Computed values

| compound | case | functional | remark | O 1s binding energy shift without final-state effects, relative to the O average in the defect-free film [eV] | initial-state O 1s core-level shift (CLS) from the same atom's binding energy in the pristine structure [eV] |
|---|---|---|---|---|---|
| InGaZnO4 (amorphous) | O atom (bonded to 2 In and 1 Ga; 2.95 Å from the defect) at interstitial H (charge -1; as a hydroxyl; nearest metals Ga at 2.4 Å, Zn at 2.7 Å, In at 2.7 Å, Ga at 2.9 Å and Ga at 3.0 Å) | r2SCAN | not checked against measurements; a learned potential made the glass; metals trap two of the electrons, and in HSE06 such forms are almost never as stable as charge +1; includes a lasting rearrangement of the glass; without the cell's charged background, about 0.2 eV higher per unit of positive charge; with the core hole its sign may differ | -0.41 | 0.17 |